compound & space group & system & functional & remark & result & expt. \\
\hline
ilmenite-type cadmium metagermanate & - & V_Cd× & r²SCAN & - & M_tot(with vacancy) − M_tot(pristine) 0.00 μB & - \\
Sn₁₆In₃₁VSe₁₆ & P2 & - & r2SCAN+rVV10 & - & volume per atom 32.3 Å^3/atom & - \\
Y₂CaS₄ & Pnma & - & r²SCAN & - & calculated density 3.46 g cm⁻³; energy relative to competing phases -1 meV/atom; cohesive energy 5.59 eV per atom & density = 3.48 g/cm³ (Yb3S4 type, low-temperature modification, X-ray) \\
VO & Pmmn & - & r2SCAN+U & - & calculated density 5.55 g cm⁻³; energy relative to competing phases -2 meV/atom & VO (rock-salt, Fm-3m): density = 5.758 g/cm³ (287 K) \\
Y5SbTe4 & I4/mmm & - & r²SCAN & - & ΔHf -1.51 eV per atom & - \\
Co₄Mn₃Si(110) & Im-3m & slab: large & r²SCAN & - & oxygen adsorption energy calculated with the r²SCAN functional -1.085 eV & - \\
HgBaGeTe₄ & Ama2 & - & HSE & - & calculated E_gap 1.05 eV & - \\
cubic perovskite SrTaO3 & Pm-3m & - & r2SCAN, harmonic & - & softest optical mode frequency at the Γ point (r2SCAN, negative for an unstable mode) 95 1/cm; highest optical phonon frequency at the Gamma point calculated with r2SCAN without LO/TO splitting 633 1/cm; r2SCAN frequency of the softest cell-doubling mode (imaginary shown as negative) -74 1/cm; r2SCAN most negative phonon frequency (0 if no imaginary modes) -74 1/cm; highest r2SCAN phonon frequency 781 1/cm & - \\
Sc₂Ba₃O₇ & I4/mmm & - & r²SCAN & with most of the surface rearranged & elongation of the equilibrium crystal shape 1; flatness of the Wulff construction 1.12; Wulff-averaged surface energy 0.59 J/m2; formation energy of a 5-nanometer particle -2.942 eV per atom; ECS sphericity 0.87; A({001})/A_total from the Wulff construction 36.2 % & - \\
Sc₃BiTe₂ & Immm & - & r2SCAN+rVV10, at 300 K with vibrations & - & V(300 K) from r2SCAN with phonon contributions 26.03 Å^3/atom & - \\
LiAu6Zn2 & P42/mnm & - & r²SCAN & - & net magnetization 0.00 μB/atom & - \\
InNiSc & Pmma & - & r²SCAN & - & net magnetization 0.00 μB/atom & - \\